Compound	System	Method	Bond length from Ru to the ligand's thiol S [Å]	Distance from Ru to the nearest coordinated water oxygen [angstrom]	Length of the longest ruthenium–water bond [angstrom]
[Ru(CH3S)(H2O)5]2+ cation in aqueous media	octahedral, doublet, ligand bound by 1 thiol S; ligand, in any protonation state: methanethiolate	B3LYP-D4/C-PCM with no outer waters	2.225	2.096	2.197